SrNiSi (space group P4/nmm) / MACE-MPA-0 (machine-learned potential) / lowest zone-center optical phonon frequency (negative if imaginary) 70.30 cm^-1
wurtzite cadmium telluride, +1% uniaxial strain along [0001], other dimensions held / bond-order (force field) / lowest zone-center optical phonon frequency (negative if imaginary) 46.63 cm^-1
Rb₂PdF₂Br₂ (space group Pmm2) / DFT (PBEsol) / lowest zone-center optical phonon frequency (negative if imaginary) 50.55 cm^-1 / average electronic part of the relative permittivity 2.934 / long-wavelength index of refraction (isotropic average) 1.713
BeCd₃Te₄ (space group P3m1) / DFT (r2SCAN) / lowest zone-center optical phonon frequency (negative if imaginary) 23.74 cm^-1 / average electronic part of the relative permittivity 7.177 / long-wavelength index of refraction (isotropic average) 2.679
SrAgO₂ (space group C2/m), +1.2% uniaxial strain along [001] / DFT (r2SCAN) / lowest zone-center optical phonon frequency (negative if imaginary) 63.80 cm^-1
Hf₃Ti₂In (space group Cmmm), at 3 GPa / hybrid DFT (HSE06) / lowest zone-center optical phonon frequency (negative if imaginary) 97.08 cm^-1
In₃GaAlAs₅ (space group R3m) / DFT (r2SCAN) / lowest zone-center optical phonon frequency (negative if imaginary) 35.87 cm^-1
Ti2Mo2S5Te3 (space group P3m1), +2.25% uniaxial strain along [1-100] / r2SCAN+D3(BJ) / lowest zone-center optical phonon frequency (negative if imaginary) 15.54 cm^-1
AgAuS₂ (space group C2/m), +2% uniaxial strain along [100] / r2SCAN+D3(BJ) / lowest zone-center optical phonon frequency (negative if imaginary) 40.93 cm^-1
CdSiBi₂ (space group I4̄2d), -2% uniaxial strain along [100] / DFT-LDA / lowest zone-center optical phonon frequency (negative if imaginary) 17.34 cm^-1
SrN₃F (space group P2₁/m) / DFT (r2SCAN) / lowest zone-center optical phonon frequency (negative if imaginary) 85.62 cm^-1 / average electronic part of the relative permittivity 2.732 / long-wavelength index of refraction (isotropic average) 1.653
Sr₂GeO₄ (strontium orthogermanate) (space group I4/mmm) / DFT (PBEsol) / lowest zone-center optical phonon frequency (negative if imaginary) 127.1 cm^-1 / average electronic part of the relative permittivity 4.091 / long-wavelength index of refraction (isotropic average) 2.023 / n_e − n_o -0.004
YVO₄ (yttrium orthovanadate) (space group I4₁/amd), +3% shear strain between [001] and [100] / HISS+SOC / lowest zone-center optical phonon frequency (negative if imaginary) 107.2 cm^-1
kotulskite (palladium monotelluride), +1.2% biaxial strain in the (10-10) plane / PET-MAD-S 1.6 (machine-learned potential) / lowest zone-center optical phonon frequency (negative if imaginary) 58.39 cm^-1
HfO₂ (hafnium oxide) (space group Pmn2₁), +2.25% shear strain between [100] and [010] / DFT (r2SCAN) / lowest zone-center optical phonon frequency (negative if imaginary) 116.1 cm^-1 / average electronic part of the relative permittivity 4.689 / long-wavelength index of refraction (isotropic average) 2.166 [measured: unstrained HfO2 (phase not stated): electronic permittivity 4 (from refractive index squared), refractive index 2.122 (at 589 nm)]
B₂AsN (space group P4̄m2), +1% biaxial strain in the (001) plane / DFT-LDA / lowest zone-center optical phonon frequency (negative if imaginary) 311.9 cm^-1
rock-salt titanium carbide, +0.75% uniaxial strain along [001] / DFT (PBEsol) / lowest zone-center optical phonon frequency (negative if imaginary) 521.8 cm^-1 / phonon resistivity ρ_ph perpendicular to c at room temperature 12.60 uOhm cm / phonon contribution to the c-axis resistivity at room temperature 13.01 uOhm cm / EPC constant λ 0.200 / electron mean free path at room temperature 21.25 nm [measured: unstrained TiC (NaCl type, Fm-3m): resistivity 60 μΩ cm, resistivity 52 μΩ cm (298 K)]
La₂Ni₃Ge (space group P6̄m2), +1% biaxial strain in the (0001) plane / hybrid DFT (HSE06) / lowest zone-center optical phonon frequency (negative if imaginary) 70.60 cm^-1
TaTe₄ (tantalum tetratelluride) (space group P4/mcc), +0.8% uniaxial strain along [001] / DFT (PBEsol) / lowest zone-center optical phonon frequency (negative if imaginary) 38.77 cm^-1
MoAlO₄ (space group Cmmm), on the lattice of MoInO4 / DFT (PBEsol) / lowest zone-center optical phonon frequency (negative if imaginary) -245.9 cm^-1
Ba₃IrO₆ (space group C2/m) / DFT (r2SCAN) (remark: not the ground state) / lowest zone-center optical phonon frequency (negative if imaginary) 71.51 cm^-1
SbRh₃ (space group Pm3̄m), +2.4% biaxial strain in the (001) plane, other dimensions held / PET-OMat-S (machine-learned potential) / lowest zone-center optical phonon frequency (negative if imaginary) 90.16 cm^-1
In₃AsS₃ (space group Cm) / DFT (r2SCAN) / lowest zone-center optical phonon frequency (negative if imaginary) 34.10 cm^-1
O (oxygen) (space group Cmcm) / rVV10 / lowest zone-center optical phonon frequency (negative if imaginary) 100.6 cm^-1